DFT results

At the r2SCAN+rVV10 with HSE06 band edges level, a thulium interstitial (Tmᵢ) in CsTmS₂ [R3̄m, No. 166] (remark: 4f levels left out) shows a transition level ε(3+/2+) measured from the VBM of 2.11 eV, a transition level ε(3+/2+) measured down from the CBM of 0.89 eV, a transition level ε(2+/+) measured from the VBM of 2.22 eV, a transition level ε(2+/+) measured down from the CBM of 0.78 eV, a transition level ε(+/0) measured from the VBM of 2.95 eV and a transition level ε(+/0) measured down from the CBM of 0.05 eV.

According to HSE06, Y₂ZnS₄(121) surface [Pnma, No. 62] (terminated by half a layer of S over S, half a layer of S and S, from the bulk band edges) has an E_vac − E_VBM of 7.04 eV.

According to r2SCAN+rVV10 with HSE06 band edges, carbon at the antimony position (CSb) in CaZn₂Sb₂ [P3̄m1, No. 164] has a transition level ε(0/−) measured from the VBM of 0.01 eV and a transition level ε(0/−) measured down from the CBM of 0.49 eV.

At the r2SCAN level, the (10-1) surface of Ge3Se2S [C2/m] (ending in Ge3Se2S over Ge3Se2S) shows an isotropic part of the surface stress tensor (positive for tension) of -0.9 N/m.

According to r2SCAN with HSE06 band edges, copper at the beryllium position (CuBe) in RbBe₂P₃O₁₀ [C2/c, No. 15] (under the most favorable growth conditions for the defect) has a formation energy with the Fermi level at midgap of 0.74 eV.

At the r2SCAN level, the (11-1) surface of Cu2Ga2TeS3 [C2] (ending in Ga over 2 S, from the bulk band edges) shows an electron affinity (EA) of 4.27 eV.

According to r2SCAN with HSE06 band edges, nitrogen at the oxygen position (NO) in KCa₄(BO₃)₃ [Ama2, No. 40] (8c site (0.03, 0.4, 0.29)) has a luminescence band width at 300 K for capture of an electron by the defect with charge 0 of 0.78 eV.

At the r2SCAN with HSE06 band edges level, a strontium interstitial (Srᵢ) in monazite-type SrSeO₄ (at the chemical potentials of the host's decomposition phases) (remark: further charges may be stable) shows a formation energy E_f of the defect with charge +2 for a Fermi level at the top of the valence band of -3.25 eV, a formation energy E_f of the defect with charge +1 for a Fermi level at the top of the valence band of 0.37 eV and a formation energy E_f of the defect with charge 0 for a Fermi level at the top of the valence band of 3.41 eV.

According to r2SCAN, the (0001) surface of Sc4Ir3Zn [R-3m] (ending in Sc over Ir and Sc) has a work function of 2.92 eV.

According to r2SCAN+rVV10, CdI₂ [P3m1, No. 156] has a computed monolayer energy gap of 2.92 eV, a computed smallest direct gap of the isolated layer of 3.13 eV and a computed SOC-included band gap Eg of the monolayer of 2.60 eV.

According to r2SCAN, the (101) surface of ErPtAl [Pnma] (ending in ErPt over Er) has a shift of the outer Pt atoms toward the vacuum, relative to the slab midplane of -0.26 Å and a shift of the outer Er atoms toward the vacuum, relative to the slab midplane of -0.08 Å.

At the HSE06 level, AgSnVO₅(100) surface [C2/c, No. 15] (terminated by O over O and AgSnVO, from the bulk band edges) shows an electron affinity (EA) of 4.58 eV.